{"formula": "C11b WSi2(110)/C11b WSi2(110) interface containing 7.1 × 10¹⁴ F atoms/cm²", "case": "stacking from bottom to top, close-packed rows parallel", "xc": "DFT-PBEsol", "remark": "the same calculation in r2SCAN missed its lab check; an idealized interface; the parted faces rebuild; a lower structure may exist", "lowest work of separation over all cuts [J/m^2]": 1.77}
{"formula": "amorphous InGaZnO4 quenched at 270 K/ps", "case": "O atom (bonded to 1 Ga and 3 Zn; 3.23 Å from the defect) at an O vacancy (charge +2; the missing O was bonded to 2 In and 2 Zn; nearest metals In at 2.2 Å, In at 2.4 Å, Zn at 2.7 Å, Zn at 2.9 Å and Zn at 3.1 Å)", "xc": "DFT-r2SCAN", "remark": "such values missed their lab check; a learned potential made the glass", "oxygen-17 quadrupolar coupling C_Q [MHz]": 2.68, "η_Q": 0.68}
{"formula": "a-InGaZnO (In:Ga:Zn = 1:1:2)", "case": "O atom (bonded to 2 Ga and 2 Zn; 3.40 Å from the defect) at interstitial H (charge -1; as H on metal; nearest metals Zn at 1.6 Å, Zn at 1.9 Å, Zn at 2.6 Å, Ga at 2.8 Å and Zn at 3.2 Å)", "xc": "HSE06 on r²SCAN geometries", "remark": "such values missed their lab check; a learned potential made the glass; usually not the lowest form at this charge", "oxygen-17 quadrupolar coupling C_Q [MHz]": -2.04}
{"formula": "alpha-quartz SiO2", "case": "O_i-O_i, charge 0, spin 1, about C1 symmetry, nucleus: O with 1 O at 1.20 Å, part of the defect, 1.2 Å from the atom with the most spin", "xc": "DFT-HSE06", "¹⁷O HFC principal value A_ii (lowest in magnitude) [MHz]": 54.4, "¹⁷O A-tensor eigenvalue of intermediate magnitude [MHz]": -70.4, "principal component of A(¹⁷O) with the largest absolute value [MHz]": -84.5, "A_iso^core(¹⁷O) [MHz]": 70.9}